Simulation summary

Within RPBE//rev-vdW-DF2, H abstraction from H2O* forming OH* and H* on Ir(211) functionalized with 1.6 acac per nm² (1.82 nm² cell, acac: acetylacetonate) (remark: the layer rearranges into a lower form than its reference; the layer has a lower arrangement that the search missed; counts from the reactant's rearranged layer; the top may be too high, as its layer is in a higher form than the reactant's; the search may have missed a lower arrangement of the layer) is found to have an activation barrier from the adsorbed reactant of 1.05 eV.
the reaction SiH2Cl2* → SiH2Cl* + Cl* on Si-terminated Mo3Si(110) precovered with 8.9 Cl per nm² (1.35 nm² cell) was studied in rev-vdW-DF2 (remark: this method missed its lab check on clean surfaces' barriers; it may split as it lands; the layer rearranges into a higher form than its reference, and a lower one may exist; DFT didn't follow the whole path), where its activation barrier from the adsorbed reactant equals 2.96 eV.
the reaction Al(CH3)2(Cp)* → Al(CH3)2* + (Cp)* on Al-terminated RuAl(100) was studied in RPBE//rev-vdW-DF2 (remark: an adsorbate's ring lies on the surface, and has nearly left its metal), where its activation barrier from the adsorbed reactant equals 0.13 eV.
the reaction RhCp(CO)2* → RhCp(CO)* + CO* on Rh(111) precovered with 5.7 CO per nm² (1.57 nm² cell) was studied in r2SCAN+rVV10//rev-vdW-DF2 (remark: the same calculation in rev-vdW-DF2 missed its lab check on clean surfaces' barriers; the slab's lower magnetic state isn't used), where its activation barrier from the adsorbed reactant equals 0.00 eV and its energy of the transition state relative to the gas-phase reactant equals -3.92 eV.
Within r2SCAN+rVV10//rev-vdW-DF2, the reaction CHCHCC* → C2H2* + C2* on Al-terminated Ni2Al3(10-11) (remark: the same calculation in rev-vdW-DF2 missed its lab check) is found to have an activation barrier from the adsorbed reactant of 1.28 eV.
the reaction Mo(C6H6)2* → Mo(C6H6)* + C6H6* on Mo(321) precovered with 6.6 CO per nm² (1.67 nm² cell) was studied in rev-vdW-DF2 (remark: this method missed its lab check on clean surfaces' barriers; a bond is so stretched that an adsorbate may be little more than its pieces; the saddle has no imaginary mode on a rigid slab; a lower path may have been missed), where its activation barrier from the adsorbed reactant equals 0.61 eV.
SiClF2* → SiF2* + Cl* on Si-terminated HfSi(210) (b < c < a) was studied in r2SCAN+rVV10//rev-vdW-DF2 (remark: the same calculation in rev-vdW-DF2 missed its lab check), where its activation barrier from the adsorbed reactant equals 0.13 eV.
Within rev-vdW-DF2, the reaction Ni(iPr-amd)* → Ni(CH3CH(CH3)NC(CH3)NC(CH3)CH3)* + H* on Al-terminated NiAl(100) (iPr-amd: N,N'-diisopropylacetamidinate) (remark: this method missed its lab check; the barrier may be too low, as DFT didn't follow the whole path) is found to have an activation barrier from the adsorbed reactant of 0.65 eV.
the reaction CH2CH* → CH2C* + H* on Al-terminated D023-ZrAl3(110) was studied in rev-vdW-DF2 (remark: this method missed its lab check), where its activation barrier from the adsorbed reactant equals 0.80 eV.
the reaction Co(tmeda)Cl2* → Co(tmeda)Cl* + Cl* on Co/Si-terminated CoSi2(110) (tmeda: tetramethylethylenediamine) was studied in optB88-vdW//rev-vdW-DF2 (remark: the same calculation in rev-vdW-DF2 missed its lab check), where its activation barrier from the adsorbed reactant equals 0.09 eV and its energy of the transition state relative to the gas-phase reactant equals -2.34 eV.
Within r2SCAN+rVV10//rev-vdW-DF2, the surface reaction CH2NH* → CH2* + NH* on θ-phase CuAl2(101) (Al/Cu termination) (remark: the same calculation in rev-vdW-DF2 missed its lab check) is found to have an activation barrier from the adsorbed reactant of 1.28 eV and an energy of the transition state relative to the gas-phase reactant of -0.60 eV.
the cleavage of SiCl2N(C(CH3)(NCH(CH3)2))(CH(CH3)2)* into N,N'-diisopropylacetamidinate (iPr-amd*) and SiCl2* on Ni/Si-terminated NiSi(010) in the b < a < c setting (iPr-amd: N,N'-diisopropylacetamidinate) was studied in optB88-vdW//rev-vdW-DF2 (remark: the same calculation in rev-vdW-DF2 missed its lab check; the surface itself rearranges), where its activation barrier from the adsorbed reactant equals 0.67 eV.
the reaction TaH(NH3)Cp2* → TaHCp2* + NH3* on N-terminated ε-TaN(10-11) was studied in rev-vdW-DF2 (remark: this method missed its lab check; an adsorbate's ring lies on the surface, and has nearly left its metal; the barrier may be far too high, as the path may not begin at the reactant's lowest pose), where its activation barrier from the adsorbed reactant equals 0.77 eV.
Within rev-vdW-DF2, Cl atom transfer from adsorbed Si2Cl6 to the Si-terminated Mo5Si3(110) surface, leaving SiCl2SiCl3* (remark: this method missed its lab check) is found to have an activation barrier from the adsorbed reactant of 0.25 eV and an energy of the transition state relative to the gas-phase reactant of -0.27 eV.
Within RPBE//rev-vdW-DF2, the elementary step SiH2I2* → SiH2I* + I* on the Si-precovered (15.8 per nm²) Si-terminated PtSi(011) surface, axes b < a < c (1.58 nm² cell) (remark: the search may have missed a lower arrangement of the layer; the reactant is unbound in this method, so this means little) is found to have an activation barrier from the adsorbed reactant of 0.34 eV.
Within optB88-vdW//rev-vdW-DF2, the dissociation of Al(C2H5)3* into Al(C2H5)2* and C2H5* on the Al-terminated Al3Ti(110) slab precovered by CH3CH(CH3)O at 2.9 per nm² (1.4 nm² cell) (remark: the same calculation in rev-vdW-DF2 missed its lab check on clean surfaces' barriers; an adsorbed state may be short-lived; the layer rearranges into a lower form than its reference) is found to have an activation barrier from the adsorbed reactant of 0.37 eV.